First-principles data

[HSE06 hybrid DFT] cubic ordered Ga₀.₇₅Al₀.₂₅P (P4̄3m, #215), vanadium-on-Al substitution, ordered alloy, elemental reference states for all atomic chemical potentials (remark: a hybrid suits this metal reservoir poorly; not checked against measurements): defect formation energy E^f for a mid-gap Fermi level = 0.61 eV, thermodynamically stable charge state at E_F = E_VBM + E_g/2 = 0.00 e, formation energy at the VBM for charge state 0 = 0.61 eV, formation energy at the VBM for charge state -1 = 2.33 eV
[rev-vdW-DF2 with HSE06 band edges] monoclinic As₂Se₃ (C2/m, #12), Ag_As, Wyckoff position 4i, 6-fold coordinated by Se at 2.68 Å on average, Δμ_i = 0 for all elements (elemental references) (remark: not checked against measurements): defect formation energy E^f for a mid-gap Fermi level = 0.87 eV, thermodynamically stable charge state at E_F = E_VBM + E_g/2 = -2 e
[r2SCAN with HSE06 band edges] MgZn3Se4 (P-43m), interstitial Ru, an ordered alloy, with the pure elements as reservoirs (remark: a lower state may be missing; not checked against measurements): defect formation energy E^f for a mid-gap Fermi level = 3.22 eV, thermodynamically stable charge state at E_F = E_VBM + E_g/2 = 1 e
[HSE06 hybrid DFT] tetragonal ordered Mg₀.₅Zn₀.₅Se (P4̄m2, #115), vanadium-on-Zn substitution, ordered alloy, elemental reference states for all atomic chemical potentials (remark: a hybrid suits this metal reservoir poorly; not checked against measurements): defect formation energy E^f for a mid-gap Fermi level = -0.09 eV, thermodynamically stable charge state at E_F = E_VBM + E_g/2 = 1 e, formation energy at the VBM for charge state +1 = -1.56 eV, formation energy at the VBM for charge state 0 = -0.04 eV
[r2SCAN+rVV10 with HSE06 band edges] tetragonal ordered Ga₀.₅Al₀.₅Sb (P4̄m2, #115), Zn_Al, ordered alloy, elemental reference states for all atomic chemical potentials (remark: not checked against measurements): defect formation energy E^f for a mid-gap Fermi level = 0.36 eV, thermodynamically stable charge state at E_F = E_VBM + E_g/2 = -1 e
[rev-vdW-DF2 with HSE06 band edges] Mg3CdTe4 (P-43m), Li on Mg's site, an ordered alloy, with the pure elements as reservoirs (remark: not checked against measurements): defect formation energy E^f for a mid-gap Fermi level = 0.41 eV, thermodynamically stable charge state at E_F = E_VBM + E_g/2 = -1 e
[rev-vdW-DF2 with HSE06 band edges] cubic ordered AlSb₀.₁₂₅As₀.₈₇₅ (F4̄3m, #216), Mo_Al, ordered-alloy host, Wyckoff position 16e, coordinated by 3 As and 1 Sb (mean bond length 2.49 Å), elemental reservoirs (remark: not checked against measurements): defect formation energy E^f for a mid-gap Fermi level = 3.18 eV, thermodynamically stable charge state at E_F = E_VBM + E_g/2 = 1 e
[rev-vdW-DF2 with HSE06 band edges] rhombohedral Bi₂Se₃, B_Bi, μ_i = μ_i(pure element) for every species (remark: not checked against measurements): defect formation energy E^f for a mid-gap Fermi level = 1.70 eV, thermodynamically stable charge state at E_F = E_VBM + E_g/2 = 0.00 e